Computed values

Formula	Symmetry	Functional	Result
Zr₂TiNi₄P₄	Pm	r2SCAN meta-GGA	minimum nickel–phosphorus bond distance d_min 2.25 Å; minimum titanium–phosphorus bond distance d_min 2.43 Å; minimum zirconium–phosphorus bond distance d_min 2.65 Å
C₈H₂₈AgBiBr₈N₄	P1̄	r2SCAN+rVV10	minimum nitrogen–hydrogen bond distance d_min 1.02 Å; minimum carbon–hydrogen bond distance d_min 1.09 Å; minimum hydrogen–bromine bond distance d_min 2.28 Å; minimum silver–bromine bond distance d_min 2.64 Å; minimum bismuth–bromine bond distance d_min 2.85 Å
C₁₆H₁₇ClN₄OS	P1̄	r2SCAN+rVV10	minimum carbon–chlorine bond distance d_min 1.74 Å
Na₂Cu₂PaSe₄	C2/m	r2SCAN meta-GGA	minimum copper–selenium bond distance d_min 2.46 Å; minimum protactinium–selenium bond distance d_min 2.86 Å; minimum sodium–selenium bond distance d_min 3.00 Å
Ca₄AuIn	C2/c	r2SCAN meta-GGA	minimum calcium–gold bond distance d_min 3.05 Å; minimum calcium–indium bond distance d_min 3.27 Å
nickelskutterudite (NiAs3)	Im-3	r2SCAN meta-GGA	minimum nickel–arsenic bond distance d_min 2.39 Å
Na₂Mg₃(SO₄)₃(OH)₂·4H₂O	Cmc2₁	r2SCAN meta-GGA	minimum hydrogen–oxygen bond distance d_min 0.96 Å; minimum sulfur–oxygen bond distance d_min 1.46 Å; minimum magnesium–oxygen bond distance d_min 2.04 Å; minimum sodium–oxygen bond distance d_min 2.30 Å
Ti4Co3Ni	R-3m	r2SCAN meta-GGA	minimum titanium–cobalt bond distance d_min 2.58 Å; minimum titanium–nickel bond distance d_min 2.59 Å
CaPt₃	R3̄m	r2SCAN meta-GGA	Pt–Pt nearest-neighbor distance 2.66 Å; minimum calcium–platinum bond distance d_min 3.07 Å
C₃₄H₂₀N₂O₈	P1̄	r2SCAN+rVV10	minimum hydrogen–oxygen bond distance d_min 1.02 Å; minimum carbon–hydrogen bond distance d_min 1.08 Å; minimum carbon–oxygen bond distance d_min 1.21 Å; C–C nearest-neighbor distance 1.37 Å; minimum carbon–nitrogen bond distance d_min 1.39 Å
SrZn(SeO₄)₂	R3̄	r2SCAN meta-GGA	minimum selenium–oxygen bond distance d_min 1.65 Å; minimum zinc–oxygen bond distance d_min 2.10 Å; minimum strontium–oxygen bond distance d_min 2.87 Å
Ta₄CuB	P4/mcc	r2SCAN meta-GGA	minimum tantalum–boron bond distance d_min 2.44 Å; Cu–Cu nearest-neighbor distance 2.45 Å
Fe3PtP8	P2/m	r2SCAN meta-GGA	minimum iron–phosphorus bond distance d_min 2.19 Å; P–P nearest-neighbor distance 2.21 Å; minimum platinum–phosphorus bond distance d_min 2.40 Å
Cu₈Ag	I4/mmm	r2SCAN meta-GGA	Cu–Cu nearest-neighbor distance 2.51 Å; Ag–Ag nearest-neighbor distance 2.62 Å
BiNiF₆	P312	r2SCAN+U	minimum nickel–fluorine bond distance d_min 1.97 Å; minimum bismuth–fluorine bond distance d_min 2.16 Å
CsCoAmS₃	Cmcm	r2SCAN+rVV10	minimum cobalt–sulfur bond distance d_min 2.27 Å; minimum americium–sulfur bond distance d_min 2.74 Å; minimum cesium–sulfur bond distance d_min 3.47 Å